[HSE06] gamma′-trinickel aluminide, +1.6% biaxial strain in (001), no Poisson relaxation: calculated band gap = 0.00 eV; vs experiment: unstrained Ni3Al (Cu3Au type, Pm-3m): band gap 0 eV (a metal, no gap)
[r2SCAN] Cd3Hg3Se2Te4 (space group C222): volume = 33.2 Å³ per atom
[r2SCAN+D3(BJ)-ATM] ZrAuGa (space group C2/m): formation energy = -0.63 eV per atom
[HSE06+D3(BJ)] SbI3Br2Cl6 (space group P-1), pressurized to 4.5 GPa: calculated smallest direct gap = 1.982 eV
[HSE06+D3(BJ)] aluminum monotelluride (space group C2/m): calculated band gap = 2.12 eV
[PET-OMat-S (machine-learned potential)] antiperovskite Sc3InN (space group Pm-3m), -1.2% uniaxial deformation along [110]: energy relative to the unstrained cell = 1.637 meV/atom, uniaxial stress, positive in tension = -2.483 GPa
[HSE06] TlIn4I2Br3 (space group Imm2) (remark: doubtful): hole mass (harmonic mean over directions) = 0.327 m_e
[MS-B86bl] LiKSSe4 (space group I-4): formation energy = -0.29 eV per atom
[r2SCAN] Mg4Bi2O (space group I4/mmm): volume = 20.3 Å³ per atom
[vdW-DF-cx] PbTiF6 (space group Fm-3m): calculated smallest direct gap = 4.090 eV
[WC] LiCu3TiTe4 (space group P-43m): bulk modulus = 53 GPa
[SCAN] CaMn2Bi2 (space group P-3m1) (remark: not the ground state): calculated band gap = 0.00 eV
[r2SCAN] MgZnGeS4 (space group I-4), lattice parameters set to CdZnGeS4 values: mean distance to the nearest neighbour = 2.287 Å, mean distance from the Mg site to its 4 nearest neighbours = 2.489 Å
[HSE06] YNbO4 (space group P2/c), +2.4% uniaxial strain along [100], other dimensions held: mean distance to the nearest neighbour = 1.970 Å, shortest distance from O to its first shell of neighbours = 1.852 Å, longest distance from O to its first shell of neighbours = 1.974 Å
[HSE06] ScPtPd2 (space group P4/mmm): elastic Debye temperature = 329.9 K
[MS-B86bl] Ga4NP2As (space group I-42m): formation energy = -0.28 eV per atom